Computed values

## gaseous Mo(O2CH)2, name: bis(formato)molybdenum
binary-encounter-Bethe (BEB) theory on G0W0 levels//ωB97X-D3(BJ) results
remark: not checked against measurements
total electron-impact ionization cross section at 10 eV: 0.270 Å²
total electron-impact ionization cross section at 12 eV: 0.800 Å²
total electron-impact ionization cross section at 15 eV: 2.36 Å²
total electron-impact ionization cross section at 20 eV: 5.25 Å²
total electron-impact ionization cross section at 30 eV: 9.80 Å²
total electron-impact ionization cross section at 50 eV: 14.0 Å²

## gaseous Ru(NH2)(hfac)(CO)2, name: amidodicarbonyl(hexafluoroacetylacetonato)ruthenium
binary-encounter-Bethe (BEB) theory on G0W0 levels//ωB97X-D3(BJ) results
remark: not checked against measurements
total electron-impact ionization cross section at 10 eV: 0.197 Å²
total electron-impact ionization cross section at 12 eV: 1.08 Å²
total electron-impact ionization cross section at 15 eV: 2.82 Å²
total electron-impact ionization cross section at 20 eV: 7.70 Å²
total electron-impact ionization cross section at 30 eV: 17.4 Å²
total electron-impact ionization cross section at 50 eV: 27.3 Å²

## gaseous IrBr, name: iridium monobromide
binary-encounter-Bethe (BEB) theory on G0W0 levels//ωB97X-D3(BJ) results
remark: not checked against measurements
total electron-impact ionization cross section at 10 eV: 0.395 Å²
total electron-impact ionization cross section at 12 eV: 1.54 Å²
total electron-impact ionization cross section at 15 eV: 3.71 Å²
total electron-impact ionization cross section at 20 eV: 6.55 Å²
total electron-impact ionization cross section at 30 eV: 9.77 Å²
total electron-impact ionization cross section at 50 eV: 11.8 Å²

## gaseous IrO2I2, name: diiododioxoiridium
binary-encounter-Bethe (BEB) theory on Hartree-Fock orbitals with an ωB97M-V threshold results
remark: not checked against measurements; its ionization threshold is unsure
total electron-impact ionization cross section at 10 eV: 0.0461 Å²

## gaseous IrClBr3, name: tribromochloroiridium
binary-encounter-Bethe (BEB) theory on G0W0 levels//ωB97X-D3(BJ) results
remark: not checked against measurements; a ground state's spin is unsure
total electron-impact ionization cross section at 10 eV: 0.130 Å²
total electron-impact ionization cross section at 12 eV: 1.25 Å²
total electron-impact ionization cross section at 15 eV: 4.64 Å²
total electron-impact ionization cross section at 20 eV: 10.3 Å²
total electron-impact ionization cross section at 30 eV: 17.0 Å²
total electron-impact ionization cross section at 50 eV: 21.7 Å²

## gaseous TiH(NHMe)3, name: hydridotris(methylamido)titanium
binary-encounter-Bethe (BEB) theory on G0W0 levels//ωB97X-D3(BJ) results
remark: not checked against measurements
total electron-impact ionization cross section at 10 eV: 0.489 Å²
total electron-impact ionization cross section at 12 eV: 1.71 Å²
total electron-impact ionization cross section at 15 eV: 4.08 Å²
total electron-impact ionization cross section at 20 eV: 8.96 Å²
total electron-impact ionization cross section at 30 eV: 15.7 Å²
total electron-impact ionization cross section at 50 eV: 21.1 Å²

## gaseous GaCl2(AsH3), name: (arsine)dichlorogallium
binary-encounter-Bethe (BEB) theory on G0W0 levels//ωB97X-D3(BJ) results
remark: not checked against measurements
total electron-impact ionization cross section at 10 eV: 0.250 Å²
total electron-impact ionization cross section at 12 eV: 0.904 Å²
total electron-impact ionization cross section at 15 eV: 3.17 Å²
total electron-impact ionization cross section at 20 eV: 7.12 Å²
total electron-impact ionization cross section at 30 eV: 11.9 Å²
total electron-impact ionization cross section at 50 eV: 15.2 Å²

## gaseous VCl3(SMe), name: trichloro(methanethiolato)vanadium
binary-encounter-Bethe (BEB) theory on G0W0 levels//ωB97X-D3(BJ) results
remark: not checked against measurements
total electron-impact ionization cross section at 10 eV: 0.0189 Å²
total electron-impact ionization cross section at 12 eV: 0.493 Å²
total electron-impact ionization cross section at 15 eV: 3.10 Å²
total electron-impact ionization cross section at 20 eV: 8.01 Å²
total electron-impact ionization cross section at 30 eV: 14.5 Å²
total electron-impact ionization cross section at 50 eV: 19.6 Å²

## gaseous SbH2(NEt2), name: (diethylamido)dihydridoantimony
binary-encounter-Bethe (BEB) theory on Hartree-Fock orbitals with an ωB97M-V threshold results
remark: not checked against measurements
total electron-impact ionization cross section at 10 eV: 0.532 Å²
total electron-impact ionization cross section at 12 eV: 1.31 Å²
total electron-impact ionization cross section at 15 eV: 3.16 Å²
total electron-impact ionization cross section at 20 eV: 7.16 Å²
total electron-impact ionization cross section at 30 eV: 13.0 Å²
total electron-impact ionization cross section at 50 eV: 17.5 Å²

## gaseous SnMe3(SiH3), name: trimethyl(silyl)tin
binary-encounter-Bethe (BEB) theory on G0W0 levels//ωB97X-D3(BJ) results
remark: not checked against measurements
total electron-impact ionization cross section at 10 eV: 0.0965 Å²
total electron-impact ionization cross section at 12 eV: 1.05 Å²
total electron-impact ionization cross section at 15 eV: 3.40 Å²
total electron-impact ionization cross section at 20 eV: 8.30 Å²
total electron-impact ionization cross section at 30 eV: 14.6 Å²
total electron-impact ionization cross section at 50 eV: 18.7 Å²

## gaseous Ti(O)H, name: hydridooxotitanium
binary-encounter-Bethe (BEB) theory on G0W0 levels//ωB97X-D3(BJ) results
remark: not checked against measurements
total electron-impact ionization cross section at 10 eV: 0.147 Å²
total electron-impact ionization cross section at 12 eV: 0.692 Å²
total electron-impact ionization cross section at 15 eV: 1.85 Å²
total electron-impact ionization cross section at 20 eV: 3.36 Å²
total electron-impact ionization cross section at 30 eV: 5.07 Å²
total electron-impact ionization cross section at 50 eV: 6.36 Å²

## gaseous In(NH2), name: amidoindium
binary-encounter-Bethe (BEB) theory on G0W0 levels//ωB97X-D3(BJ) results
remark: not checked against measurements
total electron-impact ionization cross section at 10 eV: 0.475 Å²
total electron-impact ionization cross section at 12 eV: 1.21 Å²
total electron-impact ionization cross section at 15 eV: 2.23 Å²
total electron-impact ionization cross section at 20 eV: 3.79 Å²
total electron-impact ionization cross section at 30 eV: 5.79 Å²
total electron-impact ionization cross section at 50 eV: 7.50 Å²

## gaseous Si(OMe)3(OPh), name: trimethoxy(phenoxy)silane
binary-encounter-Bethe (BEB) theory on G0W0 levels//ωB97X-D3(BJ) results
remark: not checked against measurements
total electron-impact ionization cross section at 10 eV: 0.397 Å²
total electron-impact ionization cross section at 12 eV: 1.29 Å²
total electron-impact ionization cross section at 15 eV: 4.15 Å²
total electron-impact ionization cross section at 20 eV: 10.6 Å²
total electron-impact ionization cross section at 30 eV: 20.8 Å²
total electron-impact ionization cross section at 50 eV: 29.7 Å²

## gaseous AuCl(C2H4), name: chloro(ethylene)gold
binary-encounter-Bethe (BEB) theory on G0W0 levels//ωB97X-D3(BJ) results
remark: not checked against measurements
total electron-impact ionization cross section at 10 eV: 0.0264 Å²
total electron-impact ionization cross section at 12 eV: 0.829 Å²
total electron-impact ionization cross section at 15 eV: 2.85 Å²
total electron-impact ionization cross section at 20 eV: 6.30 Å²
total electron-impact ionization cross section at 30 eV: 11.1 Å²
total electron-impact ionization cross section at 50 eV: 14.8 Å²

## gaseous SeOCl, name: chlorooxoselenium
binary-encounter-Bethe (BEB) theory on G0W0 levels//ωB97X-D3(BJ) results
remark: not checked against measurements
total electron-impact ionization cross section at 10 eV: 0.0179 Å²
total electron-impact ionization cross section at 12 eV: 0.182 Å²
total electron-impact ionization cross section at 15 eV: 1.11 Å²
total electron-impact ionization cross section at 20 eV: 3.09 Å²
total electron-impact ionization cross section at 30 eV: 5.81 Å²
total electron-impact ionization cross section at 50 eV: 8.09 Å²

## gaseous GeMe3(OPh), name: trimethyl(phenoxy)germane
binary-encounter-Bethe (BEB) theory on G0W0 levels//ωB97X-D3(BJ) results
remark: not checked against measurements
total electron-impact ionization cross section at 10 eV: 0.470 Å²
total electron-impact ionization cross section at 12 eV: 1.60 Å²
total electron-impact ionization cross section at 15 eV: 4.44 Å²
total electron-impact ionization cross section at 20 eV: 10.9 Å²
total electron-impact ionization cross section at 30 eV: 20.1 Å²
total electron-impact ionization cross section at 50 eV: 27.5 Å²

## gaseous CoFCl(tmeda), name: chlorofluoro(tetramethylethylenediamine)cobalt
binary-encounter-Bethe (BEB) theory on Hartree-Fock orbitals with an ωB97M-V threshold results
remark: not checked against measurements
total electron-impact ionization cross section at 10 eV: 0.0747 Å²
total electron-impact ionization cross section at 12 eV: 0.591 Å²
total electron-impact ionization cross section at 15 eV: 2.22 Å²
total electron-impact ionization cross section at 20 eV: 6.84 Å²
total electron-impact ionization cross section at 30 eV: 14.7 Å²
total electron-impact ionization cross section at 50 eV: 22.4 Å²

## gaseous La(SMe)3, name: tris(methanethiolato)lanthanum
binary-encounter-Bethe (BEB) theory on G0W0 levels//ωB97X-D3(BJ) results
remark: not checked against measurements
total electron-impact ionization cross section at 10 eV: 1.29 Å²
total electron-impact ionization cross section at 12 eV: 3.93 Å²
total electron-impact ionization cross section at 15 eV: 7.98 Å²
total electron-impact ionization cross section at 20 eV: 14.5 Å²
total electron-impact ionization cross section at 30 eV: 22.7 Å²
total electron-impact ionization cross section at 50 eV: 28.2 Å²

## gaseous GeCl2(OMe), name: dichloro(methoxo)germanium
binary-encounter-Bethe (BEB) theory on G0W0 levels//ωB97X-D3(BJ) results
remark: not checked against measurements
total electron-impact ionization cross section at 10 eV: 0.0449 Å²
total electron-impact ionization cross section at 12 eV: 0.267 Å²
total electron-impact ionization cross section at 15 eV: 1.97 Å²
total electron-impact ionization cross section at 20 eV: 5.36 Å²
total electron-impact ionization cross section at 30 eV: 10.1 Å²
total electron-impact ionization cross section at 50 eV: 13.9 Å²

## gaseous AlH2(SiMe3), name: dihydrido(trimethylsilyl)aluminium
binary-encounter-Bethe (BEB) theory on G0W0 levels//ωB97X-D3(BJ) results
remark: not checked against measurements
total electron-impact ionization cross section at 10 eV: 0.217 Å²
total electron-impact ionization cross section at 12 eV: 1.08 Å²
total electron-impact ionization cross section at 15 eV: 3.24 Å²
total electron-impact ionization cross section at 20 eV: 7.84 Å²
total electron-impact ionization cross section at 30 eV: 13.6 Å²
total electron-impact ionization cross section at 50 eV: 17.4 Å²

## gaseous AlH2(NEtMe), name: (ethylmethylamido)dihydridoaluminium
binary-encounter-Bethe (BEB) theory on G0W0 levels//ωB97X-D3(BJ) results
remark: not checked against measurements
total electron-impact ionization cross section at 10 eV: 0.199 Å²
total electron-impact ionization cross section at 12 eV: 0.685 Å²
total electron-impact ionization cross section at 15 eV: 2.36 Å²
total electron-impact ionization cross section at 20 eV: 6.01 Å²
total electron-impact ionization cross section at 30 eV: 11.0 Å²
total electron-impact ionization cross section at 50 eV: 14.8 Å²

## gaseous PPhCl2, name: dichloro(phenyl)phosphine
binary-encounter-Bethe (BEB) theory on Hartree-Fock orbitals with an ωB97M-V threshold results
remark: not checked against measurements
total electron-impact ionization cross section at 10 eV: 0.181 Å²
total electron-impact ionization cross section at 12 eV: 1.18 Å²

## gaseous Mg(EtCp)F, name: (ethylcyclopentadienyl)fluoromagnesium
binary-encounter-Bethe (BEB) theory on G0W0 levels//ωB97X-D3(BJ) results
remark: not checked against measurements
total electron-impact ionization cross section at 10 eV: 0.357 Å²
total electron-impact ionization cross section at 12 eV: 1.07 Å²
total electron-impact ionization cross section at 15 eV: 2.98 Å²
total electron-impact ionization cross section at 20 eV: 7.41 Å²
total electron-impact ionization cross section at 30 eV: 14.0 Å²
total electron-impact ionization cross section at 50 eV: 19.4 Å²

## gaseous SiI(OMe), name: iodo(methoxo)silicon
binary-encounter-Bethe (BEB) theory on G0W0 levels//ωB97X-D3(BJ) results
remark: not checked against measurements
total electron-impact ionization cross section at 10 eV: 0.248 Å²
total electron-impact ionization cross section at 12 eV: 1.53 Å²
total electron-impact ionization cross section at 15 eV: 3.67 Å²
total electron-impact ionization cross section at 20 eV: 6.83 Å²
total electron-impact ionization cross section at 30 eV: 10.9 Å²
total electron-impact ionization cross section at 50 eV: 13.5 Å²